monoclinic AuWSe3 (space group #11) / r2SCAN+rVV10 / volume: 23.2 Å³ per atom